Calculated properties

Within r²SCAN, the (001) surface of LuHf2Pt3Sn2Bi [I-4m2] (remark: may be polar) is found to have a surface energy γ of 1.38 J m-2.